Calculated properties

| formula | case | theory | remark | interaction energy (0.35 Å apart) [eV] | interaction energy (0.4 Å apart) [eV] | interaction energy (0.45 Å apart) [eV] | interaction energy (0.5 Å apart) [eV] | interaction energy (0.6 Å apart) [eV] | interaction energy (0.7 Å apart) [eV] |
|---|---|---|---|---|---|---|---|---|---|
| isolated system of one neutral technetium atom and one neutral tellurium atom | lowest-energy state found, with respect to the isolated atoms | scalar-relativistic ωB97M-V | not checked against measurements | 8621.0 | 5932.1 | 4272.4 | 3179.1 | 1823.5 | 1051.0 |